At the LAK on r2SCAN geometries level, an In atom (bonded to 6 O at 2.06 to 2.36 Å) in amorphous In-Ga oxide (In:Ga = 2:1) (defect-free, quenched sample 3) (remark: such values missed their lab check, which had only other elements; a learned potential made the glass) shows a C_Q(¹¹⁵In) of 305 MHz.

According to r2SCAN with semicore states, an In atom (bonded to 5 O at 2.09 to 2.29 Å) in amorphous mixed oxide of indium, gallium and zinc in the atomic proportions 5:1:6 (no defects, quench #6) (remark: such values missed their lab check, which had only other elements; a learned potential made the glass) has a C_Q(¹¹⁵In) of 225 MHz.

According to LAK on r2SCAN geometries, an In atom (bonded to 6 O; 3.90 Å from the defect) at an O vacancy (charge +2; the missing O was bonded to 1 In and 4 Zn; nearest metals Zn at 2.0 Å, Zn at 2.1 Å, Zn at 2.3 Å, In at 2.4 Å and Zn at 3.0 Å) in amorphous oxide of In and Zn in the atomic ratio 1:3 (remark: such values missed their lab check, which had only other elements; a learned potential made the glass; includes a lasting rearrangement of the glass) has a C_Q(¹¹⁵In) of -135 MHz.

According to rev-vdW-DF2, an ordered monolayer of the alcohol C8H18O (R-OH → RO* + ½ H2, R = octyl) on pristine (111) facet of Ni (1-molecule cell, 3.85 molecules/nm²) (remark: not checked against measurements) has an average reaction energy per adsorbate (uncoated surface and gas as reference, negative = favourable) of -1.21 eV, a grafting energy per unit area from the vapour onto the ungrafted surface (negative = favourable) of -4.6 eV/nm² and a Φ_bare of 5.37 eV.